Simulation summary

At the SevenNet-l3i5+D3(BJ) (machine-learned potential) level, ZnMg2O3 (P2/m) shows a bulk modulus of 161 GPa. At the DFT-PBEsol level, ScY2Te2 (P4/mbm) shows a bulk modulus of 73 GPa. At the DFT-PBEsol level, Ga5P4Sb (Cm) shows a bulk modulus of 76 GPa. According to MACE-MPA-0 (machine-learned potential), NbW3Mo (Fmm2) has a bulk modulus of 321 GPa. At the MACE-MPA-0 (machine-learned potential) level, Ag5CuNi8 (Amm2) shows a bulk modulus of 130 GPa. At the PET-OMat-S+D3(BJ) (machine-learned potential) level, Cs4Au2AsP (Amm2) shows a bulk modulus of 20 GPa. According to MACE-MPA-0 (machine-learned potential), Y2C3N6 (C2/m) has a bulk modulus of 113 GPa. At the PET-OMAD-S+D3(BJ) (machine-learned potential) level, Be2CdZn5S4Te4 (Cm) shows a bulk modulus of 65 GPa. According to PET-OMat-S (machine-learned potential), Rb2SSe2 (Cmc21) has a bulk modulus of 11 GPa. At the PET-MAD-S 1.6 (machine-learned potential) level, ZrTiV2N4 (R3m) shows a bulk modulus of 259 GPa. At the MACE-MPA-0 (machine-learned potential) level, Ni5Pd7 (C2/m) shows a bulk modulus of 169 GPa. According to MACE-MPA-0+D3(BJ) (machine-learned potential), Ag2MgSiS4 (I-42m) has a bulk modulus of 63 GPa. At the DFT-r2SCAN level, AlRuCaBaO6 (F-43m) (remark: not the ground state) shows a bulk modulus of 183 GPa. At the DFT-PBEsol level, MgCo2AsP (Fmm2) shows a bulk modulus of 142 GPa. According to SevenNet-l3i5 (machine-learned potential), MgPd6Ga8 (R-3) has a bulk modulus of 99 GPa. According to DFT-PBEsol, Ta2MoFe (Fm-3m) has a bulk modulus of 248 GPa. According to PET-OMAD-S+D3(BJ) (machine-learned potential), Mg5SrTe5Se (Cm) has a bulk modulus of 52 GPa. At the DFT-PBEsol level, GaInRb2As2O (Cm) shows a bulk modulus of 30 GPa. According to DFT-r2SCAN, Ag2MgSiTeS3 (Cm) has a bulk modulus of 55 GPa. According to PET-OMAD-S (machine-learned potential), Sr6Se2TeS3 (Cm) has a bulk modulus of 46 GPa. At the DFT-r2SCAN level, AgBS2 (R3c) shows a bulk modulus of 33 GPa. According to PET-OMAD-S (machine-learned potential), La4Te2SeS5 (P1) has a bulk modulus of 49 GPa. According to MEAM (force field), Mn5Cr (Amm2) has a bulk modulus of 143 GPa. At the DFT-PBEsol level, Cs2Cd2SnTe4 (C2/m) shows a bulk modulus of 21 GPa. At the EAM (force field) level, Al3Ni3Co (Imm2) (remark: doubtful: it relaxed to a cell whose proportions differ from the given one's by over 8%) shows a bulk modulus of 76 GPa. At the PET-OMat-S (machine-learned potential) level, Ga2MgGeN4 (I-42m) shows a bulk modulus of 155 GPa. At the MACE-MPA-0 (machine-learned potential) level, CaSrGe4O10 (P1) shows a bulk modulus of 127 GPa. At the MACE-MPA-0 (machine-learned potential) level, Cu2ZnGa2Se3S2 (Cm) shows a bulk modulus of 61 GPa. At the PET-MAD-S 1.6 (machine-learned potential) level, NH4At (P-43m) shows a bulk modulus of 12 GPa. According to DFT-PBEsol, MgLaAu4Zn2 (R-3m) has a bulk modulus of 95 GPa. At the MACE-MPA-0+D3(BJ) (machine-learned potential) level, Sb6Se4Te5 (C2/m) shows a bulk modulus of 32 GPa. At the HISS+SOC level, PtGa2In6O8 (Fm-3m) shows a bulk modulus of 159 GPa.